gaseous ZnEt2(OH2) (name: aquadiethylzinc) was studied in CCSD(T)//ωB97X-D3(BJ) (remark: not checked against measurements; the ion is at best metastable), where its VDE of the anionic complex of weakly interacting fragments equals 0.63 eV.